Calculated properties

When a Cl-on-S substitution (site 4 of 5) in TaHf$_{2}$S$_{5}$Te (P3m1) (sublattice concentration 1/20) is calculated with r2SCAN+D3(BJ), the substitution energy E$_{sub}$ is 0.1 eV.
When a neutral Ta-on-Zr antisite in a sheet of Zr$_{2}$TaSe$_{6}$ (zirconium tantalum selenide) (36-atom supercell) is calculated with HSE06, the density of states within about 0.4 eV of the Fermi energy is 0.308 states/eV per atom.